Computed values

revPBE+D3(BJ) gives ZnF2 (Pbcn) a calculated minimum direct energy gap of 3.705 eV. As measured, ZnF2 (P42/mnm) has a band gap of 7.0 eV.